LAK on r2SCAN geometries run on amorphous In-Zn oxide (In:Zn = 2:1), O atom (bonded to 3 In and 1 Zn; 2.68 Å from the defect) (the higher in coupling of 2 such) at an O vacancy holding two H (charge 0; as two H on metals; the missing O was bonded to 4 In; nearest metals In at 1.9 Å, In at 2.1 Å, In at 2.4 Å, In at 2.6 Å and In at 3.4 Å) (remark: such values missed their lab check; a learned potential made the glass) finished: oxygen-17 quadrupolar coupling C_Q = 4.46 MHz
harmonic transition-state theory on r2SCAN+rVV10//rev-vdW-DF2 run on reaction Ni(iPr-amd)2* → Ni(CH3CH(CH3)NC(CH3)NC(CH3)CH3)(iPr-amd)* + H* on Al/Ni-terminated NiAl(110) precovered with 8.5 H per nm², 1.64 nm² cell, iPr-amd: N,N'-diisopropylacetamidinate (remark: the same calculation in rev-vdW-DF2 missed its lab check on clean surfaces' barriers; the barrier may be far too high, as the path may not begin at the reactant's lowest pose; the surface itself rearranges; any barrier to entering the layer is left out; may be too fast, as any rise to the separated fragments isn't counted) finished: log10 of the reactive sticking coefficient at 300 °C, neglecting site blocking by the layer = -2.5
r²SCAN run on wurtzite AlN (P63mc), vacancy of N next to interstitial H, charge -1, C1 but nearly Cs symmetry, local vibrational mode: the 2nd highest of 3 finished: harmonic frequency = 1301 1/cm, harmonic vibrational frequency of the deuterated defect (H → D) = 970 1/cm
HISS run on fluorine interstitial close to the amorphous Al2O3/amorphous InGaZn4O7 interface, 0.3 Å into the amorphous Al2O3 from interface 1, bonded to 2 Al at charge +3, bonded to 1 Al + 1 Zn at charge -1 (remark: one site in one model; shallow levels aren't counted; includes a wider rearrangement of the stack; a charge that is stable in HSE06 wasn't tried in r2SCAN; the defect moves or rebonds away from this site; its depth differs with its charge) finished: most stable defect charge state with the Fermi energy at the amorphous InGaZn4O7 valence-band edge = 3 e, stable charge q with the Fermi energy at the amorphous InGaZn4O7 conduction-band edge = -1 e
HSE06+D3(BJ)//r2SCAN+rVV10 run on 4-atom Ru cluster on the bare GaN(10-10) surface, lowest form found, unreacted with the surface (remark: the same calculation in r2SCAN+rVV10 missed its lab check; the intact adatom is only metastable; a larger cell may hold a lower, longer shape; its magnetic state differs between methods) finished: energy per atom to break the cluster up completely into isolated adatoms on the surface = 1.08 eV
DD-PBE0 on HSE06 geometries run on zircon-type HfSiO4, P–Y complex (P_Si–Y_Hf), charge +1, spin 1/2, about Cs symmetry, nucleus: P with 4 O at 1.53 to 1.54 Å, part of the defect, 5.28 Å from the atom with the most spin (remark: the isotropic part lacks core polarization) finished: isotropic ³¹P hyperfine coupling constant = -0.03 MHz, anisotropic part of the ³¹P hyperfine tensor, (A∥ − a_iso)/2 = 0.16 MHz
RPBE//rev-vdW-DF2 run on Si3H8* → SiH3SiH2SiH2* + H* on Ru/Si-terminated RuSi(110) (CsCl-type) with 12.3 F per nm² already adsorbed, 0.97 nm² cell (remark: the surface itself rearranges; the layer rearranges into a lower form than its reference; an adsorbed state may be short-lived; it may split as it lands; the layer has a lower arrangement that the search missed; counts from the reactant's rearranged layer; may include a further rebuilding of the surface; the reactant is unbound in this method, so this means little; the top lies below the separated reactants or products) finished: transition-state energy relative to the adsorbed reactant = 0.45 eV
r2SCAN+rVV10 run on one silicon atom on free-standing monolayer hexagonal BN with a four-atom pore made by removing one B and its three neighbours (remark: barely checked against measurements) finished: E(host) + E(free atom) − E(host + atom) at the lowest-energy site = 2.73 eV, change in adsorption energy from the pristine sheet to the deepest site, negative if more strongly bound = -1.99 eV
ωB97M-V/C-PCM//B3LYP-D4 run on HF/HCl cleavage of the Si-O bond in Si(OH)2F-OH in water, 3 further explicit waters, etchant at 1 mol/L, its parts already together, associative path (remark: this method missed its lab check) finished: Δ‡G at 25 °C (greatest increase from the reactants or any preceding local minimum) = 50.1 kJ/mol, decadic logarithm of the Eyring–Polanyi rate per bond in s⁻¹ at 25 °C with the pre-formed etchant complex at 1 mol dm⁻³ = 4.0
DD-PBE0 run on oxygen vacancy (V_O) in amorphous indium tungsten oxide with In:W = 14:1, Fermi level at the conduction band minimum, against ½O2 (remark: a learned potential made the glass; not checked against measurements; single trapped electrons weren't searched, and may be lower in hybrids; some of its traps are shallow in r2SCAN, and may ionise in a larger cell; at some sites another trap is over 1 eV lower) finished: formation energy standard deviation among defect sites, charge 0 = 0.83 eV
optB88-vdW on rev-vdW-DF2 geometries run on bare Co(0001), ordered monolayer of the carboxylic acid C12H25NO2 (R-COOH → RCOO* + ½ H2, R = 11-aminoundecyl), 5.44 molecules per nm², 2 per cell (remark: this kind of calculation missed its lab check; such changes were mostly too negative; noisy by about 0.05 eV) finished: change in work function after coating (Δφ) = -2.30 eV
LAK on r2SCAN geometries run on amorphous GaZnO_x (Ga/Zn = 1/2), O atom (of a hydroxyl; neighbours Ga at 1.94 Å (which has 4 O), Zn at 2.04 Å (4 O), Zn at 2.18 Å (2 O); H at 1.005 Å; 1.01 Å from the defect) at interstitial H (charge -1; as a hydroxyl; nearest metals Ga at 2.5 Å, Zn at 2.6 Å, Zn at 2.7 Å, Zn at 2.8 Å and Ga at 2.8 Å) (remark: such values missed their lab check; a learned potential made the glass; metals trap two of the electrons, and in HSE06 such forms are almost never as stable as charge +1) finished: oxygen-17 quadrupolar coupling C_Q = -4.23 MHz, quadrupolar asymmetry = 0.35
PBEsol run on cubic TaC (No. 225), in shear on (110) along [1-10], other stresses relaxed (remark: not checked against measurements; in r2SCAN an instability sets in before the peak) finished: γ_eng at τ_peak = 21 %
HSE06 run on sapphire (Al2O3), C–Si complex (C_O–Si_Al), charge +2, spin 1/2, about C1 symmetry, nucleus: Si with 5 O at 1.78 to 1.92 Å and 1 C at 1.87 Å, part of the defect, 1.87 Å from the atom with the most spin (remark: the isotropic part lacks core polarization) finished: smallest-magnitude principal value of the ²⁹Si hyperfine tensor = 40.0 MHz, ²⁹Si A-tensor principal component of second-largest magnitude = 40.3 MHz, ²⁹Si principal hyperfine coupling constant of largest magnitude = 42.3 MHz
r2SCAN ΔSCF run on amorphous GaZnO_x (Ga/Zn = 1/1), O atom (neighbours Ga at 1.81 Å (which has 4 O), Zn at 1.87 Å (3 O), Zn at 1.93 Å (4 O); 3.08 Å from the defect) at an O vacancy (charge +2; the missing O was bonded to 3 Ga; nearest metals Ga at 1.8 Å, Ga at 2.2 Å, Ga at 2.5 Å, Zn at 2.9 Å and Zn at 3.8 Å) (remark: not checked against measurements; a learned potential made the glass; includes a lasting rearrangement of the glass; without the cell's charged background, about 0.2 eV higher per unit of positive charge) finished: O 1s binding energy relative to the average for oxygen in the defect-free film = -0.01 eV
r²SCAN run on amorphous 3:1:1 indium-gallium-zinc oxide, O atom (bonded to 1 In, 1 Ga and 1 Zn; 3.62 Å from the defect) at interstitial H (charge +1; as a hydroxyl; nearest metals In at 2.5 Å, Ga at 2.6 Å, Zn at 2.6 Å, In at 2.6 Å and In at 2.7 Å) (remark: not checked against measurements; a learned potential made the glass; without the cell's charged background, about 0.2 eV higher per unit of positive charge; with the core hole its sign may differ) finished: initial-state oxygen 1s core-electron binding energy minus its mean value in the film without defects = -0.19 eV, ΔE_B(O 1s, initial state) with respect to the same site in the defect-free cell = -0.02 eV
PBEsol run on Mg-doped tetragonal (P42/nmc) ZrO2 with Mg on 6.25% of cation sites and compensating vacancies on 3.12% of O sites, clamped to the polar phase's (111) plane at -2% biaxial strain, in its own lowest orientation, one quasi-random Zr30Mg2O62 cell (remark: the same calculation in r2SCAN+rVV10 missed its lab check) finished: energy relative to the antipolar Pbca film = -6.4 meV per formula unit
harmonic transition-state theory on rev-vdW-DF2 run on the reaction Ru(dmbd)(CO)3* → Ru(CO)3* + dmbd* on Al-terminated RuAl(100) precovered with 4.3 C2H5 per nm², 1.61 nm² cell, dmbd: 2,3-dimethylbutadiene (remark: this method missed its lab check on clean surfaces' barriers; a lower path may have been missed; DFT didn't follow the whole path; may be too fast, as any rise to the separated fragments isn't counted) finished: log10 of the forward rate coefficient in s⁻¹ at 200 °C = -2.9, log10 of the forward rate coefficient in s⁻¹ at 300 °C = -0.1, log10 of the forward rate coefficient in s⁻¹ at 400 °C = 1.9, log10 of the reactive sticking coefficient at 300 °C, neglecting site blocking by the layer = -13.6
r2SCAN-D4//ωB97X-D3(BJ) run on gas-phase abstraction Ir(EtCp)(CO)2 + Cl → Ir(cyclo[C(CHCH3)CHCHCHCH])(CO)2 + HCl (remark: the same calculation in ωB97M-V missed its lab check on transition metals' reaction enthalpies) finished: enthalpy change of the reaction at 298 K = -83.2 kJ/mol
HSE06 run on oxygen-vacancy–nitrogen complex near the interface of a-Al2O3-capped β-Ga2O3(-201), 1.1 Å into the amorphous Al2O3 from interface 1 (remark: one site in one model; this method missed its lab check) finished: ε(+2/0) − E_VBM(β-Ga2O3) = 1.96 eV, ε(0/-1) − E_VBM(β-Ga2O3) = 3.06 eV
TASK run on near-interface C_O plus H in an a-Al2O3/a-InGaZnO4 stack, 1.2 Å into the amorphous InGaZnO4 from interface 1 (remark: one site in one model; one charge is only metastable; the glass itself may hold the carrier; the passivant doesn't stay bonded at the defect; includes a wider rearrangement of the stack; an unsure charge correction; its depth differs with its charge; the same calculation in HSE06 missed its lab check) finished: (+6/+5) charge transition level above the a-InGaZnO4 VBM = -0.24 eV
PBEsol ΔSCF on r2SCAN+rVV10 geometries run on SiO2(101) (α-cristobalite, single SiOH: 4.9 nm⁻²), C atom (bonded to 3 H and Ga; one of 2 alike) of intact adsorbed GaMe2(OiPr), coverage 0.61 per nm² (remark: its lab check passed, but had no case like this) finished: C 1s binding energy (referenced to the vacuum level of the adsorbate-free surface, calibrated to one measured line) = 289.32 eV
rev-vdW-DF2 run on inward N transport at the spin-polarized, ferromagnetic Ni(111) surface, 2.1 N atoms/nm², from its most stable site up to 2.15 Å deep to that 2.15 to 4.3 Å deep (remark: this method missed its lab check) finished: effective barrier for the overall process, ZPE not included = 2.03 eV, zero-point energy (ZPE) contribution to the activation barrier = -0.01 eV, ν_0(300 °C) = 6.7e+12 s⁻¹
harmonic transition-state theory on rev-vdW-DF2 run on reaction MoH2(cyclo[CCHCHCHCH])(Cp)* → MoH2(Cp)* + cyclo[CCHCHCHCH]* on Si-terminated Mo5Si3(110) (remark: this method missed its lab check on barriers) finished: log10 of the forward rate coefficient in s⁻¹ at 200 °C = 7.9, log10 of the forward rate coefficient in s⁻¹ at 300 °C = 8.8, log10 of the forward rate coefficient in s⁻¹ at 400 °C = 9.4, log10 of the reverse rate coefficient in s⁻¹ per surface site at 300 °C, for unit coverages of the reacting species = 0.5
RPBE on rescaled r2SCAN geometries run on cubic Mo (No. 229), complex of substitutional Si_Mo with off-centre F_Mo, 108-site supercell, 4.64 Å apart, on lattice sites 4.46 Å apart, sharing 1 host neighbour, F beside 5 Mo (remark: the same calculation in r2SCAN missed its lab check on indium's pairs in Cu and Ag; may include binding to the vacancy beside F; may not be converged with the k-mesh) finished: pair binding energy (positive when binding is favorable) = -0.043 eV
r2SCAN+rVV10//rev-vdW-DF2 run on Cl elimination from adsorbed SiH2Cl2 to adsorbed SiH2Cl on Si-terminated CoSi2(111) already carrying 9.0 Cl/nm², 1.12 nm² cell (remark: the same calculation in rev-vdW-DF2 missed its lab check on clean surfaces' barriers; the barrier may be too high, as the path starts above the reactants' lowest state; may include a further rebuilding of the surface; the clean surface was searched harder than the layer; it binds differently on the clean surface) finished: E_TS(covered) − E_TS(clean), both relative to the gas phase = 2.53 eV
HSE06 run on monoclinic HfO2, Ag substituting for Hf, charge 0, spin 1/2, about C1 symmetry, nucleus: O with 3 Hf at 2.06 to 2.16 Å and 1 O at 2.36 Å, 2.36 Å from the atom with the most spin finished: isotropic hyperfine parameter a for ¹⁷O = -35.1 MHz, anisotropic ¹⁷O hyperfine coupling constant b (A∥ = a + 2b) = -30.2 MHz, quadrupolar coupling constant χ of oxygen-17 = -2.33 MHz, η_EFG = 0.46, local spin population from Voronoi analysis = 0.178 electrons, site-projected net spin of s character (PAW sphere) = 0.006 electrons
ωB97M-V//ωB97X-D3(BJ) run on gaseous Ta(O)H, name: hydridooxotantalum (remark: not checked against measurements; a ground state's spin is unsure; lacks much of the ion's spin-orbit lowering) finished: adiabatic electron affinity (AEA) = 1.37 eV
r2SCAN+rVV10//rev-vdW-DF2 run on reaction RhCp(CO)2* + H* → Rh(CO)2* + CpH* on Rh(100) (remark: the same calculation in rev-vdW-DF2 missed its lab check; an adsorbate's ring lies on the surface, and has nearly left its metal; the saddle is only one stage's, and another may be higher; DFT didn't follow the whole path) finished: energy barrier measured from the isolated adsorbed reactants = 1.13 eV
rev-vdW-DF2 run on solid Zn3(C5H12N3)3(Et)3 (C5H12N3 has SMILES CN(C)C(=[N-])N(C)C), molecular crystal, space group P-1, 2 formula units per primitive cell finished: density ρ = 1.420 g/cc
HISS run on interstitial O in amorphous Ga-Zn oxide (Ga:Zn = 5:1), at a site where it rests at charge 0 as a peroxide ion, with O bonded to Ga at 1.89 Å, and O bonded to Ga at 1.93 Å, Ga at 1.96 Å (remark: a learned potential made the glass; not checked against measurements, and a related check on crystals missed; a single hole may be bound too weakly; one site in one model; a lower form of another sort isn't counted) finished: effective two-electron correlation energy (U_eff) = -1.45 eV
PBEsol on rescaled r2SCAN geometries run on tetragonal Al3Ru2 (No. 139), argon trapped by the ruthenium vacancy (remark: not checked against measurements; the small cell strains the interstitial, raising its energy) finished: log10 of the vacancy concentration per host atom required to trap 50% of the Ar at 100 °C = -67.0, log10 of the vacancy concentration per host atom required to trap 50% of the Ar at 400 °C = -37.5, log10 of the vacancy concentration per host atom required to trap 50% of the Ar at 800 °C = -23.9